Calculated properties

According to PBEsol+D3, a 2D sheet of GaS2 in P-1, triclinic (3-layer) has an electron affinity (EA) of 4.00 eV.
According to r²SCAN, the point defect V_O^{×} (site 2 of 3) in a sheet of As2O3 (supercell size: 20 atoms) has an electron affinity (EA) of 2.47 eV.
At the r²SCAN level, the (100) surface of LaCuS2 in Pnma (7.2 Å film) shows an electron affinity (EA) of 2.94 eV.
At the LDA level, the (100) facet of Cd2Hg2ZnS5 in I-4m2, tetragonal (4.0 Å thick film) shows an electron affinity (EA) of 3.78 eV.
According to r²SCAN, the (100) facet of SrAgTeF in P4/nmm, tetragonal (10.7 Å thick film) has an electron affinity (EA) of 2.31 eV.
According to r²SCAN, the (010) facet of LiVF4 in Cmmm, orthorhombic (10.0 Å thick film) has an electron affinity (EA) of 5.47 eV.
According to PBEsol, the (001) surface of K2Ag2GeS4 in Fddd (5.2 Å film) has an electron affinity (EA) of 2.59 eV.
At the WC level, the (100) facet of β-TaNO in P2_1/c, monoclinic (9.8 Å thick film) shows an electron affinity (EA) of 4.99 eV.
At the r²SCAN level, a 2D sheet of CrSeI in P2_1/m, monoclinic (layer number N = 1) shows an electron affinity (EA) of 4.50 eV.
According to LDA, the (100) surface of MgZnO2 in Pmmn (9.0 Å film) has an electron affinity (EA) of 3.87 eV.
At the sX-LDA level, the (010) facet of Sc2In2GaN5 in Immm, orthorhombic (6.8 Å thick film) shows an electron affinity (EA) of 3.41 eV.
At the LDA level, a 2D sheet of Cu2MoSe4 shows an electron affinity (EA) of 4.55 eV.
At the r²SCAN level, the (100) facet of CaPbO3 in Pnma, orthorhombic (5.9 Å thick film) shows an electron affinity (EA) of 4.61 eV.
According to SOGGA, the (010) facet of SrAu2SnSe4 in I222, orthorhombic (19.7 Å thick film) has an electron affinity (EA) of 4.24 eV.
At the HSE06 level, the (010) facet of In2Ga2BAs5 in Cm, monoclinic (4.0 Å thick film) shows an electron affinity (EA) of 3.55 eV.
According to HISS, the (010) facet of ScBi2S4Cl in C2/m, monoclinic (7.8 Å thick film) has an electron affinity (EA) of 4.28 eV.
At the r2SCAN+D3(BJ)-ATM level, a 2D sheet of AsP shows an electron affinity (EA) of 3.95 eV.
According to LDA, the point defect Te_S (site 1 of 3) in a sheet of Hf2Pt2S3Se5 (substitution level 1/9) has an electron affinity (EA) of 5.21 eV.
According to optB88-vdW, the (010) facet of Sb2Se3 in P2_1/m, monoclinic (8.0 Å thick film) has an electron affinity (EA) of 4.01 eV. Experimentally, Sb2Se3 (Pnma) has an electron affinity of 4.15 eV.
At the HSE06 level, the (001) facet of Ca2WO5 in C2, monoclinic (21.5 Å thick film) shows an electron affinity (EA) of 1.23 eV.
According to r²SCAN, the (010) facet of AgHgSI in P2_12_12_1, orthorhombic (11.3 Å thick film) has an electron affinity (EA) of 4.03 eV.
At the HSE06 level, a (100)-oriented film of CsVS3 (around 10 Å in thickness, indices relative to the ordered structure's axes) (remark: doubtful: this k-mesh is coarse for a metal) shows an electron affinity (EA) of 4.39 eV.
At the r²SCAN level, the (10-10) surface of Cs2LaAgI6 in P-3m1 (21.7 Å film) shows an electron affinity (EA) of 2.39 eV.
According to LDA, the (110) facet of Rb2HgO2 in I4/mmm, tetragonal (8.7 Å thick film) has an electron affinity (EA) of 2.19 eV.